Simulation summary

collision-limit rate theory on r2SCAN-D4//ωB97X-D3(BJ) gives the exchange reaction HfH3Cl(g) + SiH4(g) → HfH4(g) + SiH3Cl(g) (remark: not checked against measurements; no saddle was found, and the real rate may be far lower) an upper bound on log10(k∞/cm³ molecule⁻¹ s⁻¹) at 100 °C of -29.6, an upper bound on log10(k∞/cm³ molecule⁻¹ s⁻¹) at 200 °C of -25.3, an upper bound on log10(k∞/cm³ molecule⁻¹ s⁻¹) at 300 °C of -22.5 and an upper bound on log10(k∞/cm³ molecule⁻¹ s⁻¹) at 400 °C of -20.5.